When a surface Ru atom (bonded to 6 Al and 4 Ru, and to Cl of the adsorbate; 0.1 Å above the adsorbate-free surface's top heavy atom; one of 3 alike) beside reacted TaCl5 (split into Cl4Ta (on Al and Ru) and Cl (on Al and Ru)) on bare RuAl(110) (coverage 1.00 per nm²) is calculated with r2SCAN on r2SCAN+rVV10 geometries (remark: other products may be lower), the atoms-in-molecules (AIM) charge on Ru in the ground state is -1.44 e, the q_Bader(Ru) with the core hole (hole charge included) is -1.32 e and the peak-to-peak variation of the initial-state ruthenium 3d5/2 shift among like atoms is 0.20 eV.
When a surface Ru atom (bonded to 9 Ru, and to F of the adsorbate; level with the adsorbate-free surface's top heavy atom) beside reacted ClF3 (split into ClF2 (on Ru) and F (on Ru)) on Ru(0001) fully covered with fcc-site H (θ = 0.99 nm⁻²) is calculated with r2SCAN on r2SCAN+rVV10 geometries (remark: other products may be lower), the atoms-in-molecules (AIM) charge on Ru in the ground state is 0.35 e and the q_Bader(Ru) with the core hole (hole charge included) is 0.02 e.